DFT-r2SCAN predicts that the v_{S}× defect in V₃S₄ in C2/m, No. 12 (S-rich chemical potentials, position 4i, (x, y, z) = (0.12, 0, 0.45)) has an energy of formation of 3.66 eV.
r2SCAN+U gives a neutral P vacancy in BaMn2O(PO4)2 in C2 (P-rich) an energy of formation of 11.55 eV.
r2SCAN+rVV10 gives the V_{Cd}× defect in HgCd₂Se₃ in Cc, No. 9 (lattice site 4a (0.5 0.08 0.5), μ_Cd at the Cd-rich limit) an energy of formation of 3.12 eV.
r2SCAN+rVV10 predicts that a neutral Te vacancy in Ga2SiTe in I-42d (Te-rich) has an energy of formation of 3.38 eV.